Simulation summary

Within HSE06 ΔSCF on r2SCAN+rVV10 geometries, an I atom (in H2ISi; bonded to Si) of reacted SiH2I2 (split into H2ISi (on O) and I (on Zn)) on clean amorphous InGaZnO<sub>4</sub> surface (coverage 0.86 per nm²) (remark: not checked against measurements; one small patch, and a learned potential made the glass; other products may be lower) is found to have a chemical shift ΔE<sub>b</sub> of the iodine 3d5/2 binding energy relative to iodine bonded to silicon in SiH<sub>2</sub>I<sub>2</sub> vapour of -0.71 eV. CHC/Rh(211) (1.07 nm² cell) was studied in RPBE//rev-vdW-DF2, where its ΔE<sub>f</sub> per adsorbate at 0.9 nm^-2 vs. CH<sub>4</sub>(g) and H<sub>2</sub>(g), mean equals 2.27 eV, its ΔE<sub>f</sub> per adsorbate at 2.8 nm^-2 vs. CH<sub>4</sub>(g) and H<sub>2</sub>(g), mean equals 2.32 eV, its ΔE<sub>f</sub> per adsorbate at 3.7 nm^-2 vs. CH<sub>4</sub>(g) and H<sub>2</sub>(g), mean equals 2.53 eV, its ΔE<sub>f</sub> per adsorbate at 4.7 nm^-2 vs. CH<sub>4</sub>(g) and H<sub>2</sub>(g), mean equals 2.71 eV, its ΔE<sub>f</sub> per adsorbate at 5.6 nm^-2 vs. CH<sub>4</sub>(g) and H<sub>2</sub>(g), mean equals 2.83 eV and its ΔE<sub>f</sub> per adsorbate at 6.6 nm^-2 vs. CH<sub>4</sub>(g) and H<sub>2</sub>(g), mean equals 3.00 eV. an adlayer of CO on Ru(10-15) (1.35 nm² cell) was studied in r2SCAN+rVV10//rev-vdW-DF2 (remark: a forced packing, past saturation), where its mean adsorption energy per adsorbate at 17.7 per nm² (negative values mean binding) equals -1.41 eV. Within r2SCAN ΔSCF on r2SCAN+rVV10 geometries, an O atom (in C9H17HfN2O3; bonded to O and C; accepting an H bond from O) of the adsorbed product of the step O-Hf(C5H5)(NMe2)2* + O3 → O-Hf(C5H5)(NMe2)(NMeCH2-OOOH)* (earlier: HfCp(NMe2)3 binds at O-H and loses NMe2 as HNMe2) on α-cristobalite SiO2(101) with 4.9 single silanols per nm² (coverage 0.61 per nm²) (remark: not checked against measurements; the product may have lower forms) is found to have an initial-state part of the O 1s XPS chemical shift relative to oxygen bonded to one neighboring oxygen in O<sub>3</sub> vapor of -0.62 eV. Within PBEsol, Mg on Mo's site in α-MoSi2 (I4/mmm) (remark: not checked against measurements) is found to have a P<sub>min</sub>, lowest principal value of the elastic dipole tensor P<sub>ij</sub> (P > 0 for expansion) of 7.0 eV, a middle principal value of the elastic dipole tensor P<sub>ij</sub> (positive = expands the crystal) of 8.2 eV and a maximum eigenvalue of the elastic dipole tensor P<sub>ij</sub> (positive = expansive) of 8.2 eV. The reaction SbH3(g) → SbH2* + H* (dissociative adsorption) at neighbouring atoms of two dimers in one row (bare Si and bare Si) on Si(001)-(2×1):H surface, apart from the reacting sites (2.36 nm² cell) was studied in RPBE//r2SCAN+rVV10 (remark: not checked against measurements), where its energy of the product relative to the separated reactants equals -2.36 eV. Within transition-state theory on rev-vdW-DF2//r2SCAN+rVV10, (cyclopentadienyl)tris(dimethylamido)hafnium adsorbed on bare C54 TiSi<sub>2</sub>(001) surface (1.57 nm² cell) (remark: not checked against measurements; the adsorbed molecule has a nearly broken bond; the slab has a lower form) is found to have an Arrhenius E<sub>a</sub> for molecular desorption at 250 °C of 2.10 eV, a lg(k<sub>des</sub>/s⁻¹), molecular desorption, T = 150 °C of -3.0, a lg(k<sub>des</sub>/s⁻¹), molecular desorption, T = 250 °C of 1.8, a lg(k<sub>des</sub>/s⁻¹), molecular desorption, T = 350 °C of 5.0 and a lg(k<sub>des</sub>/s⁻¹), molecular desorption, T = 450 °C of 7.3. The reaction C4H7O2* + H* → C3H8 + CO2* at a full inhibitor layer of butanoic acid (bound by nPrCOOH + OH* → C4H7O2* + H2O; 4.5 per nm²) on a-Al<sub>2</sub>O<sub>3</sub> with a surface OH coverage of 7.2 per nm² (1.11 nm² cell) was studied in rev-vdW-DF2//r2SCAN+rVV10 (remark: r2SCAN+rVV10 missed its lab check on layers' densities and losses; one patch of a glass that a learned potential made; the slab has a lower form), where its activation energy (E<sub>act</sub>) equals 2.46 eV. The reaction Si-N + H2S → Si-SH + H-N of one molecule with one Si-N bond in amorphous Si3N4 (at one 1.74 Å bond picked as typical, with the attacked Si bonded to 4 N, and the leaving N to 3 Si at angles of 109° and 130° to the bond) was studied in r2SCAN+rVV10 (remark: a learned potential made the glass; other bonds change too; the attacked bond doesn't fully break), where its ΔZPE‡ relative to the separated gas molecule and glass host equals 0.05 eV and its ΔZPE of reaction (vs. free molecule + bare glass) equals 0.20 eV. NH<sub>2</sub>* dissociation to NH* + H* at the (110) surface of molybdenum was studied in RPBE//rev-vdW-DF2, where its intrinsic activation energy of the surface step, from the adsorbed reactant equals 0.62 eV. Within RPBE//rev-vdW-DF2, adsorbed RhHF<sub>5</sub> on Al/Rh-terminated RhAl(110) (remark: the same calculation in rev-vdW-DF2 missed its lab check; the surface itself rearranges; some starts fell apart, so it may be short-lived) is found to have a formation energy referenced to solid Rh and gas-phase HF and H<sub>2</sub> of 1.75 eV. The reaction O-H* + Hf(OtBu)4 → O-Hf(OtBu)3* + tBuOH (Hf(OtBu)4 = tetrakis(tert-butoxo)hafnium) at a full inhibitor layer of acetylacetone (enol) (bound by Hacac + OH* → C5H7O2* + H2O; 3.3 per nm²) on a-HfO<sub>2</sub> with a surface OH coverage of 6.7 per nm² (1.19 nm² cell) was studied in HSE06-D3(BJ)//r2SCAN+rVV10 (remark: not checked against measurements; from a constrained structure, not a true saddle; one patch of a glass that a learned potential made), where its ΔE‡ relative to the separated reactants equals 3.24 eV and its change in transition-state energy due to the inhibitor (inhibited − uninhibited, most favorable site on each) equals 5.37 eV. the product complex of the gas-phase reaction Al(CH3)3 + Si(OCH3)(OSiH3)3 → Al(CH3O)(CH3)2 + Si(CH3)(OSiH3)3 (singlet; second reactant: a molecular model of a methoxy group; surface modeled: silica) was studied in ωB97X-D3(BJ), where its distance between the Si and C atoms that become bonded in the reaction equals 1.84 angstrom and its Mayer bond index of the Si-C bond that the reaction creates equals 1.22. The step along [010] on the Al-ended (100) surface of RuAl (Pm-3m) (unreconstructed, one layer high, from the vicinal (201) surface with terraces 6.0 Å wide, second lowest-energy edge termination in PBEsol at midway chemical potentials, whose least coordinated atom is Al with 8 neighbours, with 0.5 fewer Al atoms per period than the crystal and its terraces would have) was studied in LDA on rescaled PBEsol geometries (remark: such dipoles came out smaller than the few measured ones), where its step dipole moment per repeat unit (positive when it reduces the work function) equals -0.612 D. OH* on Al-terminated θ-CuAl<sub>2</sub>(001) (1.46 nm² cell) was studied in RPBE//rev-vdW-DF2 (remark: not checked against measurements; the surface itself rearranges; may be far too high, as forms that rebuild the surface were set aside), where its ΔE<sub>f</sub> per adsorbate at 13.7 nm^-2 vs. H<sub>2</sub>O(g) and H<sub>2</sub>(g), mean equals -1.10 eV and its ΔE<sub>f</sub> per adsorbate at 15.1 nm^-2 vs. H<sub>2</sub>O(g) and H<sub>2</sub>(g), mean equals -1.02 eV. Within HSE06, a vacancy of O in HfSiO4 (I41/amd) (net spin 0 μB at charge +2 and 1 μB at charge +1) (remark: one charge is never the lowest (negative U); such values missed their lab check) is found to have a relaxation energy in charge state +2, from the equilibrium geometry of charge state +1 of 2.71 eV and a relaxation energy in charge state +1, from the equilibrium geometry of charge state +2 of 2.13 eV. Within PBEsol, a single Mo atom adsorbed on W(211) (remark: the same calculation in r2SCAN+rVV10 missed its lab check on metal adatoms) is found to have an adsorption energy relative to the free atom (negative = bound) of -6.675 eV. Within PBE0-D3(BJ)//ωB97X-D3(BJ), the gas-phase dissociation ZrCpH → ZrCp + H (remark: not checked against measurements; a ground state's spin is unsure) is found to have an energy required to break the bond at T = 0 K of 3.00 eV. The recoil ejection of H from the surface of Si0.5Ge0.5(100), with OH on each dimer's Si and H on its Ge, on alternate sides of the row (kick along the outward normal to the H atom, which has 1 H-O bond to the surface and is outermost, 1.22 nm² cell at 0 K) was studied in HSE06 on r2SCAN geometries (remark: not checked against measurements), where its single-point removal energy of neutral H with no geometry optimization equals 4.68 eV. MoNI<sub>2</sub>/β-Mo<sub>2</sub>N(001) (mixed Mo/N termination) was studied in RPBE//rev-vdW-DF2 (remark: the same calculation in rev-vdW-DF2 missed its lab check; some starts fell apart, so it may be short-lived), where its formation energy ΔE<sub>f</sub> with respect to solid molybdenum and gaseous HI, NH<sub>3</sub> and H<sub>2</sub> equals -1.94 eV. Within r2SCAN+rVV10, a shorted PbTiO<sub>3</sub> FeCAP (P4mm phase, (001) orientation) with RuO<sub>2</sub>-terminated SrRuO<sub>3</sub>(001) on both sides (13 cation planes thick, ending in PbO, cubic perovskite SrRuO3 strained to fit the film, abrupt single-domain model, planes counted from the interface that the polarization points away from) (remark: not checked against measurements) is found to have an out-of-plane polar offset Δz(cation–anion) at cation plane 7 of 0.25 angstrom, an out-of-plane polar offset Δz(cation–anion) at cation plane 8 of 0.21 angstrom, an out-of-plane polar offset Δz(cation–anion) at cation plane 9 of 0.26 angstrom, an out-of-plane polar offset Δz(cation–anion) at cation plane 10 of 0.21 angstrom, an out-of-plane polar offset Δz(cation–anion) at cation plane 11 of 0.26 angstrom and an out-of-plane polar offset Δz(cation–anion) at cation plane 12 of 0.21 angstrom. the aqueous Si(OH)F<sub>2</sub>-H + H2O reaction (Si-H cleavage) (3 further explicit waters, in pure water, associative path) was studied in ωB97M-V/SMD//B3LYP-D4 (remark: this method missed its lab check; the change with temperature is unreliable), where its free energy of activation ΔG<sub>act</sub> (80 °C, max. rise from reactants or any prior minimum) equals 85.4 kJ mol⁻¹, its log10(k<sub>Eyring</sub>/s⁻¹) per bond at 80 °C in pure water equals 0.2, its free energy of activation ΔG<sub>act</sub> (160 °C, max. rise from reactants or any prior minimum) equals 97.4 kJ mol⁻¹ and its log10(k<sub>Eyring</sub>/s⁻¹) per bond at 160 °C in pure water equals 1.2.